DFT results

ZnFeSe2 (P-4m2); rev-vdW-DF2; unit-cell parameter a: 3.967 angstrom; c-axis lattice parameter: 5.375 angstrom; mass density: 5.481 g cm⁻³; mean nearest-neighbour distance: 2.481 angstrom; shortest bond length from Se to its first coordination sphere: 2.481 angstrom; maximum first-shell Se–neighbour separation r_max: 2.481 angstrom
monoclinic SnMo₂TiS₈ (C2/m), +2.25% [100] uniaxial strain; PBEsol; unit-cell parameter a: 11.70 angstrom; lattice parameter b: 6.439 angstrom; c-axis lattice parameter: 7.381 angstrom; mass density: 4.295 g cm⁻³; mean nearest-neighbour distance: 2.419 angstrom; shortest bond length from Mo to its first coordination sphere: 2.396 angstrom